compound; symmetry; case; method; remark; result
Sc2CoIrO6; C2/m; -; SevenNet-l3i5 (machine-learned potential); doubtful: it relaxed to a cell whose proportions differ from the given one's by over 8%; lowest ω_opt(Γ) (< 0 if imaginary) 36.73 cm-1
GaInAsSb; R3m, #160; uniaxial strain ε = +4.5% along [0001]; vdW-DF-cx; -; lowest ω_opt(Γ) (< 0 if imaginary) 41.95 cm-1
hafnium zirconium niobium nitride Hf3ZrNb2N6; P3m1, #156; under biaxial strain of +2.4% in the (0001) plane; r2SCAN; doubtful; shortest Hf nearest-neighbour distance 2.225 Å
ordered GeS0.25Se1.75; C2, #5; biaxially strained by +1.5% in the (010) plane, cell otherwise fixed; PET-OMat-S+D3(BJ) (machine-learned potential); doubtful: it relaxed to a cell whose proportions differ from the given one's by over 8%; "energy relative to the unstrained structure 2.322 meV per atom; mean biaxial stress (tension positive) 0.921 GPa"
MgPbSn; Fmmm; -; r2SCAN; -; V/N 26.4 Å³/atom
gallium aluminum nitride Ga2AlN3; P6_3mc, #186; -; PBE; without LO-TO splitting; highest-frequency Γ mode without LO–TO splitting 785 cm-1
L12 TaCo3; Pm-3m, #221; -; PBE; -; "elastic constant C44 177.1 GPa; ν (Hill average) 0.261; polycrystalline longitudinal elastic wave velocity v_l 5.938 km/s; v_t (polycrystal) 3.378 km/s; θ_D^el 488.1 K"
intermetallic MoFeCuIn; P4mm, #99; -; PBE; -; net magnetic moment μ 0.53 μB per atom
vaesite (NiS2); -; -; PBEsol; -; electronic density of states near the Fermi level (within about 0.4 eV) 0.698 states/eV per atom
MgGeO3; R32, #155; under biaxial strain of -1.2% in the (0001) plane; PBEsol; doubtful; direction-averaged hole mass m_h (harmonic mean) 2.474 m₀
Zr3Mo2Si3; P63/mcm; -; RPBE; -; E_form -0.71 eV per atom
In7P4As2Sb; Cm; -; PBE; -; calculated E_g 0.00 eV
Ti2Mo2CN3; Imm2, #44; under +6.75% shear between [001] and [100]; PBE; -; "electronic density of states near the Fermi level (within about 0.2 eV) 0.382 states/eV per atom; energy relative to the unstrained structure 24.66 meV per atom; stress in shear 11.65 GPa"
Rb2FBr; P4/mbm, #127; -; r2SCAN; doubtful; direction-averaged hole mass m_h (harmonic mean) 1.087 m₀
PtNi3Ge2Si2; P4mm, #99; under biaxial strain of -2% in the (001) plane; PBEsol; -; electronic density of states near the Fermi level (within about 0.2 eV) 0.324 states/eV per atom
ordered Hf0.5Zr0.5Se2; -; sheet, +2% in-plane biaxial strain; HSE06@PBE; -; E_vac − E_VBM 6.22 eV